DFT results

## ordered RuGe0.25Si0.75 (R3, rhombohedral), neutral antisite Ge on the Si sublattice, vs. pure elements, 32 atoms/cell
PBE results
remark: doubtful: it includes the strain energy of another functional's geometry
formation enthalpy: 0.85 eV

## CoFe (Pm-3m, cubic), (1 1 0) face, 9.9-Å-thick slab
PBE results
remark: doubtful: it includes the strain energy of another functional's geometry
surface energy γ: 2.83 J/m2